Computed values

- trigonal ordered Ge0.5SiSn0.5C(11-20) surface (space group P3m1), 7.1 Å slab: r2SCAN+D3(BJ)-ATM surface energy γ 1.2 J m-2
- rhombohedral ordered GaP0.2As0.4Sb0.4(11-20) surface (space group R3m), 8.2 Å slab: DFT-LDA (remark: doubtful: it includes the strain energy of another functional's geometry) surface energy γ 0.7 J m-2
- tetragonal Au1 Ni2 Ti1 Zn2(110) surface (space group P4mm), 4.2 Å slab: PET-OMat-S (machine-learned potential) surface energy γ 1.3 J m-2
- monoclinic Al2 Cu1(001) surface (space group P2/m), 13.1 Å slab: EAM (force field) surface energy γ 1.3 J m-2